Computed values

Compound  Symmetry  Theory  Volume [Å³ per atom]
Cu2SiTe3  Cc  r²SCAN+rVV10  26